With LDA, we obtain for a 3-layer MoS2 slab with the stacking sequence AbA-CaC-AbA (sites lettered from the bottom, anions in capitals) (remark: not checked against measurements) a VBM relative to the vacuum level above of -5.530 eV and a conduction band edge Ec relative to the vacuum level on the upper side of -4.575 eV.
Calculations on an anatase TiO2 supercell of 8 formula units with 2 Ti replaced by Gd and 1 O vacancy (lowest arrangement found, stress-free) with PBEsol (remark: the same calculation in r2SCAN+rVV10 missed its lab check; the anatase cell is probably only metastable; the anatase cell is partly reconstructed; these methods wrongly put other TiO2 phases below rutile) yield an E − E_rutile of -112.0 meV per formula unit.
Calculations on loss of hydrogen to the surface, cyclo[CH2CHCHCHCH2CHCHCH]* → cyclo[CH2CHCHCHCHCHCHCH]* + H*, on Al-terminated θ-CuAl2(001) with RPBE//rev-vdW-DF2 yield an intrinsic activation energy of the surface step, from the adsorbed reactant of 1.17 eV.
Calculations on Me2S adsorbed on α-cristobalite SiO2(101) with 4.9 single silanols per nm² (coverage 0.61 per nm², intact) with r2SCAN+rVV10 (remark: this method missed its lab check) yield an adsorption energy E_ads (negative = exothermic) of -0.63 eV.
Calculations on the gas-phase dissociative ionization e⁻ + GeHEt → GeEt + H⁺ + 2 e⁻ with r2SCAN-D4//ωB97X-D3(BJ) (remark: not checked against measurements) yield a thermochemical threshold Eth(0 K) of 16.44 eV.
Calculations on vacant O site in amorphous Ga2O3 (180-atom sample no. 1) with HSE06 (remark: a learned potential made the glass; not checked against measurements; the highest saddle's energy is only estimated) yield a long-range diffusion barrier relative to the most stable site, q = +2 of 1.97 eV.
Calculations on a substitutional Ge impurity at the Si site (Ge_Si) in 3C-silicon carbide (neutral, 1e20 defects/cm³) with PBEsol (partly with r2SCAN force constants) + T-matrix and Boltzmann transport (remark: the same calculation in r2SCAN missed its lab check; may not be converged in the phonon mesh) yield a lattice thermal conductivity at 300 K with defect scattering from the mass difference only of 250 W/(m K) and a κL (300 K, defect IFC perturbation only) of 456 W/(m K).
Calculations on an isolated pair of neutral Al and Pt atoms (lowest electronic state found, relative to the separate atoms) with scalar-relativistic r2SCAN (remark: not checked against measurements) yield a V(r = 0.6 Å) of 812.8 eV, a V(r = 0.7 Å) of 479.4 eV and a V(r = 0.8 Å) of 294.2 eV.
With LAK on r2SCAN geometries, we obtain for an In atom (bonded to 4 O; to 5 O without the defect; 3.34 Å from the defect) at an O vacancy (charge 0; the missing O was bonded to 3 In; nearest metals In at 1.3 Å, In at 2.2 Å, In at 3.0 Å, Zn at 3.3 Å and In at 3.3 Å) in amorphous In-Ga-Zn oxide (In:Ga:Zn = 5:1:6) (remark: such values missed their lab check, which had only other elements; a learned potential made the glass; includes a lasting rearrangement of the glass) a QCC C_Q for In-115 of 217 MHz.
Calculations on an H atom (neighbours Zn at 1.65 Å (which has 3 O), Ga at 1.70 Å (4 O); nearest O at 2.43 and 2.44 Å) at an O vacancy holding one H (charge 0; as H on metal; the missing O was bonded to 1 In, 1 Ga and 1 Zn; nearest metals Zn at 1.4 Å, Ga at 2.0 Å, In at 3.0 Å, In at 3.2 Å and Ga at 3.3 Å) in melt-quenched amorphous InGaZnO4 (quench rate 270 K/ps) with HSE06 on r2SCAN geometries (remark: not checked against measurements; a learned potential made the glass; it may ionize in a larger cell; this form is never the stable one in HSE06) yield an isotropic hyperfine constant A_iso of ¹H of 11 MHz, a smallest-magnitude principal value of the ¹H hyperfine tensor of 9.7 MHz, a ¹H A-tensor principal value (middle by absolute value) of 10.4 MHz and a ¹H hyperfine interaction along the principal axis of strongest coupling of 12.9 MHz.
With PBEsol, we obtain for polar orthorhombic (Pca21) Hf0.5Zr0.5O2 with Ge on 6.25% of the cation sites and uncompensated vacancies on 3.12% of the O sites (stress-free, one quasi-random Hf15Zr15Ge2O62 cell, single domain, axis 1 the long one and 3 along the polarization as counted from fluorite) (remark: not checked against measurements; functionals disagree widely) a stress-form piezoelectric constant (e33) of -1.61 C/m².
Calculations on a ferroelectric Pca2_1 HfO2(111) film sandwiched between W-terminated WN(0001) electrodes under short-circuit conditions (6 cation planes thick, NiAs-type WN strained to fit the film, abrupt single-domain model, polarization counted from cubic fluorite, planes counted from the interface that the polarization points away from) with r2SCAN+rVV10 (remark: not checked against measurements; the electrode is strained by up to 5.0%) yield an out-of-plane polar shift between the cation and anion sublattices at cation layer 1 of 0.19 Å, an out-of-plane polar shift between the cation and anion sublattices at cation layer 2 of 0.20 Å, an out-of-plane polar shift between the cation and anion sublattices at cation layer 3 of 0.20 Å, an out-of-plane polar shift between the cation and anion sublattices at cation layer 4 of 0.20 Å, an out-of-plane polar shift between the cation and anion sublattices at cation layer 5 of 0.19 Å and an out-of-plane polar shift between the cation and anion sublattices at cation layer 6 of 0.24 Å.